{"compound": "TiCrC2", "space_group": "R-3m", "method": "SevenNet-l3i5 (machine-learned potential)", "VRH shear modulus G [GPa]": 124.4, "polycrystalline Young's modulus (Hill) [GPa]": 320.4, "C11 [GPa]": 407.5, "C12 [GPa]": 171.7, "C13 [GPa]": 179.1, "C33 [GPa]": 385.3}
{"compound": "TiZrN2", "space_group": "P-6m2, hexagonal", "system": "at the lattice parameters of HfZrN2", "method": "DFT (PBEsol)", "density of states within about 0.2 eV of the Fermi energy [states/eV per atom]": 0.316, "avg. Fermi velocity vF [10⁵ m/s]": 3.837}